Computed values

| formula | system | method | remark | result |
|---|---|---|---|---|
| wurtzite-type GaN with lithium substituted on 8.33% and titanium on 16.7% of the cation sites | no applied stress, one SQS realization with cell contents Ga36Ti8Li4N48, uniformly poled (one domain) | DFT-PBEsol | not checked against measurements | elastic constant C11 283 GPa; elastic constant C12 121 GPa; elastic constant C13 99 GPa; elastic constant C33 282 GPa; elastic constant C44 74 GPa |
| wurtzite-type GaN with calcium substituted on 4.17% and germanium on 4.17% of the cation sites | no applied stress, one SQS realization with cell contents Ga44Ca2Ge2N48, uniformly poled (one domain) | DFT (r2SCAN) | not checked against measurements | elastic constant C11 338 GPa; elastic constant C12 128 GPa; elastic constant C13 98 GPa; elastic constant C33 367 GPa; elastic constant C44 91 GPa |
| wurtzite ZnS with Mg on 25% of the cation sites | stress-free, one quasi-random Zn36Mg12S48 cell, single domain | hybrid DFT (HSE06) | not checked against measurements | elastic constant C11 112 GPa; elastic constant C12 54 GPa; elastic constant C13 44 GPa; elastic constant C33 126 GPa; elastic constant C44 26 GPa |
| polar orthorhombic (Pca21) Hf0.5Zr0.5O2 with Ti on 12.5% of the cation sites | (111) film at +2% biaxial strain, one quasi-random Hf14Zr14Ti4O64 cell, single domain, axis 1 the long one and 3 along the polarization as counted from fluorite | r²SCAN+rVV10 | not checked against measurements | elastic constant C11 153 GPa; elastic constant C22 330 GPa; elastic constant C33 340 GPa; elastic constant C23 82 GPa; elastic constant C13 6 GPa; elastic constant C12 29 GPa |
| Hf0.75Zr0.25O2 (Pca2₁) doped with Si at 3.12% of the cation sublattice | zero external stress, one Hf23Zr8SiO64 SQS supercell, one domain, index 1 for the long axis and 3 for the polar axis, pointing along P relative to fluorite | DFT (r2SCAN) | not checked against measurements | elastic constant C11 318 GPa; elastic constant C22 381 GPa; elastic constant C33 389 GPa; elastic constant C23 126 GPa; elastic constant C13 89 GPa; elastic constant C12 116 GPa |
| HfO2:(Al,W) in the polar Pca2₁ phase, on 12.5% and 6.25% of cation sites respectively | zero external stress, one Hf26Al4W2O64 SQS supercell, one domain, index 1 for the long axis and 3 for the polar axis, pointing along P relative to fluorite | DFT (LDA) | not checked against measurements | elastic constant C11 317 GPa; elastic constant C22 378 GPa; elastic constant C33 373 GPa; elastic constant C23 121 GPa; elastic constant C13 85 GPa; elastic constant C12 115 GPa |
| polar orthorhombic (Pca21) HfO2 with Mg on 3.12% of the cation sites and W on 3.12% of the cation sites | stress-free, one quasi-random Hf30MgWO64 cell, single domain, axis 1 the long one and 3 along the polarization as counted from fluorite | DFT (r2SCAN) | not checked against measurements | elastic constant C11 349 GPa; elastic constant C22 402 GPa; elastic constant C33 397 GPa; elastic constant C23 127 GPa; elastic constant C13 97 GPa; elastic constant C12 131 GPa |
| wurtzite-type GaN with beryllium substituted on 4.17% and silicon on 4.17% of the cation sites | no applied stress, one SQS realization with cell contents Ga44Be2Si2N48, uniformly poled (one domain) | hybrid DFT (HSE06) | not checked against measurements | elastic constant C11 372 GPa; elastic constant C12 133 GPa; elastic constant C13 97 GPa; elastic constant C33 405 GPa; elastic constant C44 102 GPa |
| polar orthorhombic HfO2 (space group 29) with cation-site Be at 3.12% and compensating O vacancies on 1.56% of the O sublattice | (111) thin film under -2% epitaxial strain, equal biaxial, one Hf31BeO63 SQS supercell, single-domain, Cartesian 1 along the longest lattice vector of the polar cell, 3 along +P with fluorite as the zero of polarization | DFT (LDA) | not checked against measurements | elastic constant C11 437 GPa; elastic constant C22 405 GPa; elastic constant C33 366 GPa; elastic constant C23 140 GPa; elastic constant C13 149 GPa; elastic constant C12 191 GPa |